Computed values

Q: What does r2SCAN give for monoclinic Cs2Hg2Br2I3Cl [Pm] (+0.8% strain applied along the [001] axis)?
A: The computed bandgap energy is 2.50 eV.